Calculations on γ-InSe (R3m) with As on 6.25% of the Se sites (1.1×10²¹ cm⁻³) (bulk layered crystal, periodic array of neutral dopants, site beside 3 In (in its layer's lower half, along z), at the undoped r2SCAN+rVV10 lattice, site symmetry 3m, no spin-orbit coupling) with LAK on r2SCAN+rVV10 geometries (remark: the same calculation in HSE06 missed its lab check; another form is close in energy, and other methods may prefer it; the mass is rough, as the band is strongly mixed) yield an optical effective mass of holes m*_opt of 0.713 mₑ and a plasma energy Ep without background dielectric screening of 1.43 eV.
With DFT-r2SCAN, we obtain for crystalline AlAs (F-43m) containing 6.25 Cd_Al impurities per hundred Al sites (1.4×10²¹ cm⁻³) (neutral dopants arranged periodically, fixed undoped r2SCAN cell, without spin-orbit interaction) (remark: the same calculation in HSE06 missed its lab check; the mass is rough, as the band is strongly mixed) an optical effective mass of holes m*_opt of 0.601 mₑ and a plasma energy Ep without background dielectric screening of 1.77 eV.
Calculations on cubic BN (F-43m) with Mg on 6.25% of the B sites (5.3×10²¹ cm⁻³) (periodic array of neutral dopants, at the undoped r2SCAN lattice, no spin-orbit coupling) with HSE06 on r2SCAN geometries (remark: this method missed its lab check; the band is ill-defined at some k-points; the mass is rough, as the band is strongly mixed) yield an optical effective mass of holes m*_opt of 0.997 mₑ and a plasma energy Ep without background dielectric screening of 2.71 eV.
With HSE06 on r2SCAN geometries, we obtain for BP (F-43m) with C on 3.12% of the P sites (1.3×10²¹ cm⁻³) (periodic array of neutral dopants, at the undoped r2SCAN lattice, no spin-orbit coupling) (remark: this method missed its lab check) an optical effective mass of holes m*_opt of 0.414 mₑ and a plasma energy Ep without background dielectric screening of 2.11 eV.